DFT results

Ta₂Co₄Si₃Ge (space group Amm2) by LDA (remark: doubtful: it includes the strain energy of another functional's geometry) → energy of formation -0.5 eV per atom